First-principles data

crystal  system  method  remark  ³¹P isotropic hyperfine interaction a_iso [MHz]  ³¹P dipolar HFC A_dip (A∥ = A_iso + 2A_dip) [MHz]
gallium(III) phosphide  gallium self-interstitial, charge 0, spin 1/2, about Cs symmetry, nucleus: P with 5 Ga at 2.37 to 2.62 Å, 2.43 Å from the atom with the most spin, mean of 2 alike  DD-PBE0 on HSE06 geometries  this charge is never the stable one; the state is in doubt; the isotropic part lacks core polarization  186  8.36